DFT results

Compound	Symmetry	System	Method	Remark	Formation enthalpy [eV atom⁻¹]
As2Mg2PSbSn2	P1	2 + 2 superlattice	PET-MAD-S 1.6+D3(BJ) (machine-learned potential)	-	-0.3
ZrTaSeTe3	P3m1	-	rev-vdW-DF2	-	-0.7
molybdenum phosphide	Pnma	-	AM05	doubtful: it includes the strain energy of another functional's geometry	-0.7
Zr6SnPb	P-3m1	2 + 2 superlattice	optB88-vdW	doubtful: it includes the strain energy of another functional's geometry	-0.2
Nb4C3	R-3m	-	LDA	-	-0.6
La2AgAuO4	P2	2 + 2 superlattice	PBEsol	-	-2.2
Ta-Co-Ni-Al compound TaCoNiAl	P3m1	3 + 3 superlattice	r2SCAN	-	-0.5
Mg-Ag-In compound Mg2Ag3In	P-3m1	-	HSE06	doubtful: it includes the strain energy of another functional's geometry	-0.2
HfTiPd2Ni2Al2	P-4m2	1 + 1 superlattice	HSE06	doubtful: it includes the strain energy of another functional's geometry	-0.8
CeClSe	P4/nmm	-	SevenNet-l3i5 (machine-learned potential)	-	-2.0
Ta-Nb-Fe-Pt compound TaNbFe4Pt2	P4/mmm	2 + 2 superlattice	PET-OMat-S (machine-learned potential)	-	-0.3
Zr-Sc-Al compound ZrScAl	P3m1	2 + 2 superlattice	MACE-MPA-0 (machine-learned potential)	-	-0.3
lead hafnate	Amm2	-	LDA	doubtful: it includes the strain energy of another functional's geometry	-2.9
Mn-Co-Ga compound MnCo3Ga2	Cmmm	-	LDA	doubtful: it includes the strain energy of another functional's geometry	-0.2
TaTiW2	Pmmm	3 + 3 superlattice	PET-MAD-S 1.6 (machine-learned potential)	-	0.0
cubic dititanium carbide	-	-	r2SCAN	-	-0.8